{"formula": "Hf3CoRu2B3", "sg": "Amm2", "case": "+2% biaxial strain in the (100) plane, other dimensions held", "xc": "PBEsol", "computed energy gap [eV]": 0.00}